Within PBEsol, Mg2ZnCdS3Se (space group P4/mmm) is found to have an elastic constant C33 of 148.5 GPa, an elastic constant C44 of 42.26 GPa, a maximum zone-centre vibrational frequency of the computational cell of 279.0 cm⁻¹, an isotropic Poisson ratio (VRH) of 0.265, a longitudinal acoustic velocity (polycrystalline average) of 5.581 km/s and a transverse sound velocity v_t of the polycrystalline aggregate of 3.157 km/s.
Within PBEsol+DMFT, Mg6VZnO8 (space group P4/mmm) is found to have a largest paramagnetic-state d-shell local moment at long times of 2.919 Bohr magnetons and a highest instantaneous on-site magnetic moment of the d electrons of 2.992 Bohr magnetons.
the (10-10) La3BiSe2 surface (space group P-3m1, no. 164) (15.2 Å film) was studied in SCAN+rVV10 (remark: doubtful: it includes the strain energy of another functional's geometry), where its E_surf equals 1.10 J/m^2.
The neutral V_Mg defect (14-fold site) in Mg4PdAg2Sn (space group R-3m, no. 166) (32-atom cell, from the pure elements) was studied in HSE06 (remark: doubtful: it includes the strain energy of another functional's geometry), where its E_form equals 1.02 eV.
Within PBEsol, the neutral V_Ca defect (site 2 of 2) in Ca4MgS5 (space group Immm, no. 71) (30-atom cell, from the pure elements) (remark: doubtful) is found to have an E_form of 7.48 eV.
Within r2SCAN, the (11-20) surface of PtNi2Si3 (space group R3m) (3.7 Å film) is found to have a density of states within about 0.2 eV of the Fermi energy of 0.629 states/eV per atom.
The In_Ga defect in La2Cu2Ga (space group P4/mbm, no. 127) (1 in 6) was studied in r2SCAN+SOC, where its density of states within about 0.4 eV of the Fermi energy equals 0.685 states/eV per atom.
Within HSE06, the neutral V_Ba defect (6-fold site) in Ba2AuCu (space group Amm2, no. 38) (24-atom cell, from the pure elements) (remark: doubtful: it includes the strain energy of another functional's geometry) is found to have an E_form of 1.51 eV.
the (1 0 0) Ag2CdGeS4 surface (space group I-42m, no. 121) (13.9 Å film) was studied in HSE06, where its calculated E_g (direct) equals 1.732 eV. As measured, bulk Ag2CdGeS4 (orthorhombic, Pna2_1, Pna21) has a band gap of 2.32 eV.
Ta4NiAl (space group P4/mcc, no. 124) was studied in PBEsol, where its density of states within about 0.4 eV of the Fermi energy equals 0.760 states/eV per atom.
Within SCAN, the (10-10) Ti6Al2O surface (space group P-3m1, no. 164) (9.9 Å film) is found to have a calculated band gap E_g of 0.00 eV.
Within HSE06, the (1 1 0) CaAg2TeSe4 surface (space group Imma, no. 74) (11.3 Å film) (remark: doubtful: it includes the strain energy of another functional's geometry) is found to have an E_surf of 0.17 J/m^2.
Within r2SCAN, Cd substituting for Zn in Ca2Ag5Zn2 (space group P4/mmm) (1 in 8) is found to have a ΔE_sub of 0.16 eV.
Within r2SCAN+rVV10, InSbS4 (space group P2/m, no. 10) is found to have an average layer spacing d_avg of 5.900 Å.
Ru4Ir (space group R-3m, no. 166) was studied in BEEF-vdW, where its density of states within about 0.4 eV of the Fermi energy equals 1.032 states/eV per atom.
Within PET-OMAD-S (machine-learned potential), the neutral V_Au defect (site 4 of 4) in Ba2Au5As3 (space group P-4m2, no. 115) (30-atom cell, from the pure elements) is found to have an E_form of 0.51 eV.
Within PET-MAD-S 1.6 (machine-learned potential), a neutral Al vacancy in Pd8InAl2 (space group P-1) (33-atom cell, from the pure elements) is found to have an E_form of 3.35 eV.
In3Al2Ga2P2As5 (space group Cm, no. 8) was studied in HSE06, where its average distance from Al to its 4 nearest neighbors equals 2.454 Å and its average distance from Ga to its 4 nearest neighbors equals 2.474 Å.
MgLa2PtO6 (space group P21/c, no. 14) was studied in MACE-MPA-0 (machine-learned potential), where its E_form equals -2.65 eV atom⁻¹.
Within HSEsol, the (1 1 0) Sc3Ru2Pt surface (space group P4/mmm, no. 123) (9.1 Å film) is found to have a density of states within about 0.2 eV of the Fermi energy of 0.567 states/eV per atom.
Ca3Hg2As4 (space group C2/m, no. 12) was studied in PET-OMAD-S (machine-learned potential), where its mean atomic volume equals 23.0 A^3/atom.
Within EV93, CsAuTe2Se (space group C2/c, no. 15) is found to have a m_e* of 0.96 m_e.
Y2NiAl4Si2 (space group I4/mmm, no. 139) was studied in vdW-DF2 (remark: doubtful), where its density of states within about 0.2 eV of the Fermi energy equals 0.366 states/eV per atom.
AuCu2Sn4 (space group R-3m, no. 166) was studied in PET-OMat-S (machine-learned potential), where its bulk modulus B equals 69 GPa.